Computed values

crystal	case	theory	remark	result
clean Ge(001)-(2×1) apart from the reaction site	reaction Br* + H* → HBr(g) (recombinative desorption) at facing atoms of two dimer rows (Ge-Br and Ge-H), 2.56 nm² surface cell	r2SCAN+rVV10	this method missed its lab check on barriers; no saddle was found	forward reaction barrier, E_a,fwd 1.83 eV
amorphous In-Zn oxide (In:Zn = 1:2)	Zn atom (bonded to 4 O; 2.45 Å from the defect) at interstitial H (charge -1; as a hydroxyl; nearest metals In at 2.4 Å, Zn at 2.5 Å, Zn at 2.5 Å, In at 2.6 Å and Zn at 3.4 Å)	HSE06 on r2SCAN geometries	such values missed their lab check; a learned potential made the glass; it may ionize in a larger cell; metals trap two of the electrons, and in HSE06 such forms are almost never as stable as charge +1	⁶⁷Zn quadrupole coupling constant (C_Q) -16.8 MHz